compound  symmetry  functional  result  measured
Cu3Ba2O5  P-62m  r2SCAN  mass per unit volume 5.48 g/cm^3; signed distance to the hull of all other phases (positive above) 61 meV/atom; cohesive energy (E_coh) 4.57 eV atom⁻¹  -
MnOCl2  Immm  r2SCAN+rVV10  mass per unit volume 3.47 g/cm^3; signed distance to the hull of all other phases (positive above) 170 meV/atom; cohesive energy (E_coh) 3.58 eV atom⁻¹  -
AuBa2LiP2  P-6m2  r2SCAN+rVV10  mass per unit volume 5.92 g/cm^3; signed distance to the hull of all other phases (positive above) 4 meV/atom; cohesive energy (E_coh) 3.90 eV atom⁻¹  -
Pu3Cs4O11  C2/m  r2SCAN  mass per unit volume 6.74 g/cm^3; signed distance to the hull of all other phases (positive above) 2 meV/atom; cohesive energy (E_coh) 4.96 eV atom⁻¹  -
rhombohedral KIO3  -  r2SCAN  mass per unit volume 3.98 g/cm^3; signed distance to the hull of all other phases (positive above) 8 meV/atom; cohesive energy (E_coh) 3.11 eV atom⁻¹  KIO3 (P1): density 3930 kg/m³ (305 K)
In2Se3  I41/amd  r2SCAN+rVV10  mass per unit volume 5.71 g/cm^3; cohesive energy (E_coh) 3.35 eV atom⁻¹  In2Se3 (orthorhombic): density 5.67 g/cm³; In2Se3 (phase not stated): cohesive energy 3.05 eV per atom (heats of formation)
ScBiSe3  Pnma  r2SCAN+rVV10  mass per unit volume 6.15 g/cm^3; signed distance to the hull of all other phases (positive above) 17 meV/atom; cohesive energy (E_coh) 4.16 eV atom⁻¹  -
Ti6Sb2H  P-4m2  PBEsol  mass per unit volume 6.34 g/cm^3; D(EF) 1.55 per eV per atom  -
Bi8Ni8Cs  Cmmm  r2SCAN+rVV10  mass per unit volume 9.09 g/cm^3; signed distance to the hull of all other phases (positive above) 142 meV/atom; cohesive energy (E_coh) 3.48 eV atom⁻¹; D(EF) 0.76 per eV per atom  -
PtNaKS2  Cmc21  r2SCAN+rVV10  mass per unit volume 4.88 g/cm^3; signed distance to the hull of all other phases (positive above) 9 meV/atom; cohesive energy (E_coh) 3.92 eV atom⁻¹  -
monoclinic Bi2O3  -  r2SCAN+U  mass per unit volume 9.27 g/cm^3  density 9.39 g/cm³ (α)
Fe5Li2S8  C2/m  r2SCAN  mass per unit volume 3.55 g/cm^3; signed distance to the hull of all other phases (positive above) 103 meV/atom; cohesive energy (E_coh) 3.99 eV atom⁻¹; D(EF) 0.20 per eV per atom  -
UCs2O2Cl4  C2/m  r2SCAN  mass per unit volume 4.21 g/cm^3; signed distance to the hull of all other phases (positive above) -96 meV/atom; cohesive energy (E_coh) 4.52 eV atom⁻¹  -
Ta6Cu5Al5Si2  C2/m  PBE  mass per unit volume 10.19 g/cm^3; signed distance to the hull of all other phases (positive above) 38 meV/atom; cohesive energy (E_coh) 5.48 eV atom⁻¹; D(EF) 0.44 per eV per atom  -
chalcopyrite AlCuSe2  I-42d  r2SCAN  mass per unit volume 4.78 g/cm^3; signed distance to the hull of all other phases (positive above) -38 meV/atom; cohesive energy (E_coh) 3.90 eV atom⁻¹  density 4.7 g/cm³ (chalcopyrite)
antiperovskite SnLa3C  -  r2SCAN  mass per unit volume 6.38 g/cm^3; cohesive energy (E_coh) 5.15 eV atom⁻¹; D(EF) 0.484 per eV per atom  -